Simulation summary

DFT-HSE06 gives the trigonal Ni$_2$Co$_3$Ir (11$\bar{2}$0) surface in P3m1, #156 (3.8 Å thick film) (remark: doubtful: it includes the strain energy of another functional's geometry) a surface formation energy of 1.95 J/m^2.

PBEsol+U predicts that the trigonal PuRb$_2$Cl$_6$ (10$\bar{1}$0) surface in P$\bar{3}$m1, #164 (18.8 Å thick film) (remark: doubtful: it includes the strain energy of another functional's geometry) has a surface formation energy of 0.09 J/m^2.

DFT (LDA) gives a thin film exposing the (001) face of CdNaRbO$_2$ (roughly 7 angstroms thick, using the ordered phase's crystallographic axes, outermost rubidium atoms replaced by cesium) a conduction band minimum below the vacuum level of 2.44 eV.

DFT-HSE06 predicts that tetragonal Pt$_4$RhTa$_5$ in P4/mmm, #123 has a calculated E$_{gap}$ of 0.00 eV.

r²SCAN+rVV10 gives the monoclinic SnZnY$_2$ (1 0 0) surface in P2$_1$/m, #11 (11.2 Å thick film) a workfunction of 3.88 eV.

vdW-DF2 gives the orthorhombic Al$_5$AuPtSr (1 0 0) surface in Imm2, #44 (10.3 Å thick film) a workfunction of 3.85 eV.

DFT-PBEsol gives the (110) surface of Mg5Zr4 in I4/mmm (13.9 Å film) a workfunction of 3.77 eV.

DFT-PBEsol predicts that monoclinic ordered ZnAl$_{0.5}$In$_{0.5}$NO in Pc, #7 has a calculated E$_{gap}$ of 0.93 eV.

rSCAN gives a two-dimensional structure of chloromagnesite (magnesium dichloride) (2-layer stack) an average electron effective mass of 0.38 mₑ.

DFT-HSE06 predicts that triclinic Sn$_4$Pd$_2$Ni in P1, #1 has an electronic DOS in a window of about ±0.4 eV centered on the Fermi energy of 0.325 states/eV per atom.

DFT-PBEsol gives a phosphorus substitutional on oxygen (4-fold site) in monoclinic TaLaBa$_2$O$_6$ in C2/m, #12 (sublattice concentration 1/24) a calculated gap between the highest occupied and lowest unoccupied levels of 0.696 eV.

DFT-r2SCAN predicts that tetragonal Al$_4$PtGe in P4/mmm, #123 has an a-axis length of 4.269 Å, a lattice parameter c of 5.857 Å, a crystal density of 5.843 g/cm3, an average distance from each atom to its closest neighbor of 2.554 Å and a shortest interatomic distance d$_{min}$ of 2.537 Å.

DFT-r2SCAN gives a neutral ruthenium vacancy in tetragonal Pd$_2$Rh$_5$Ru in I4/mmm, #139 (32 atoms per supercell) a mean outward relaxation of the nearest neighbours around the defect of -0.031 Å and a maximum host-atom displacement of 0.058 Å.

AM05 predicts that the rhombohedral ordered In$_{0.5}$Ga$_{0.5}$S$_{0.25}$Te$_{0.75}$ (11$\bar{2}$0) surface in R3m, #160 (6.2 Å thick film) (remark: doubtful: it includes the strain energy of another functional's geometry) has a surface formation energy of 0.28 J/m^2.

vdW-DF2 predicts that triclinic Al$_3$Au$_8$La$_3$ in P$\bar{1}$, #2 has an electronic DOS in a window of about ±0.4 eV centered on the Fermi energy of 0.539 states/eV per atom.

MGGAC predicts that Sb substituting for Te (site 6 of 7) in W2Mo2STe7 in P1 (1 in 14) (remark: doubtful: the moment doesn't fit the electron count, so bands are partly filled on this k-mesh) has a total spin magnetic moment of the cell of 0.725 μ_B and a largest atomic spin magnetic moment of 0.150 μ_B.

DFT-HSE06 predicts that Ag substituting for Pd in Ca2PdCuP2 in P-6m2 (1 in 4) (remark: doubtful: it includes the strain energy of another functional's geometry) has a ΔE$_{sub}$ of 1.05 eV.

DFT-r2SCAN gives a neutral aluminum antisite on the rhodium site in hexagonal Al$_3$RhCa$_2$ in P6$_3$/mmc, #194 (36-atom host supercell, chemical potentials taken from the elemental phases) a formation enthalpy of 1.36 eV.

r²SCAN0 predicts that a neutral Se vacancy (next to 3 Hg and 1 Zn) in HgZnSe2 in Pmn21 (32-atom cell) has a calculated widest band gap in the vicinity of the Fermi level of 2.410 eV and a calculated gap between the highest occupied and lowest unoccupied levels of 2.410 eV.

DFT-HSE06 gives a neutral niobium antisite on the bismuth site in tetragonal bismuth niobate in I4$_1$/a, #88 (24-atom host supercell, chemical potentials taken from the elemental phases) (remark: doubtful: it includes the strain energy of another functional's geometry) a formation enthalpy of -1.30 eV.

PET-MAD-S 1.6 (machine-learned potential) gives the monoclinic Cs$_3$BAs$_2$ (1 1 0) surface in C2/c, #15 (6.7 Å thick film) a surface formation energy of 0.20 J/m^2.

DFT-HSE06 predicts that the monoclinic Sn$_2$Pb$_3$Se$_2$Te$_3$ (1 1 0) surface in C2/m, #12 (8.3 Å thick film) has a VBM depth below vacuum of 4.89 eV.

PET-MAD-S 1.6 (machine-learned potential) gives a tantalum substitutional on zirconium in tetragonal AgZr$_2$S$_4$ in I4$_1$/amd, #141 (sublattice concentration 1/8) a ΔE$_{sub}$ of 2.26 eV.

r²SCAN+SOC gives rhombohedral AgBa$_6$N in R$\bar{3}$, #148 an electronic DOS in a window of about ±0.4 eV centered on the Fermi energy of 1.062 states/eV per atom.

r²SCAN+rVV10 gives a germanium substitutional on silicon in tetragonal FeMnCaSi$_2$ in I$\bar{4}$m2, #119 (doped with 10% germanium) an electronic DOS in a window of about ±0.4 eV centered on the Fermi energy of 0.466 states/eV per atom, a spin polarization near the Fermi level of -14.51 %, a total spin magnetic moment of the cell of 19.75 μ_B and a largest atomic spin magnetic moment of 2.762 μ_B.

DFT-r2SCAN predicts that the tetragonal CuYBC (1 0 0) surface in P4/nmm, #129 (8.9 Å thick film) has a surface formation energy of 2.08 J/m^2.

rev-vdW-DF2 predicts that the (001) surface of Cr2Al3 in P4132 (11.3 Å film) (remark: doubtful: the cells may be in different spin or electronic states, so their differences needn't come from the stated change) has a net spin moment of 0.04 μB/atom.

TPSS gives a neutral Hf vacancy in Hf6Zr2N in Fm-3m (36-atom cell, from the pure elements) (remark: doubtful: it includes the strain energy of another functional's geometry) a formation enthalpy of 3.01 eV.

DFT-r2SCAN gives a thin film exposing the (100) face of W$_8$Nb (≈10-Å-thick layer) an electronic DOS in a window of about ±0.2 eV centered on the Fermi energy of 0.656 states/eV per atom.

PET-MAD-S 1.6 (machine-learned potential) predicts that rhombohedral Ag$_3$Rb$_2$CsSb$_2$ in R$\bar{3}$m, #166 has a bulk modulus B of 18 GPa.

r²SCAN+rVV10 gives the (110) surface of Sc2CrF8 in C2/m (15.3 Å film) a net spin moment of 0.36 μB/atom.

DFT (LDA) gives a sheet of HfTaS2Se2 in P2/m (1 layer) an electronic DOS in a window of about ±0.2 eV centered on the Fermi energy of 0.369 states/eV per atom.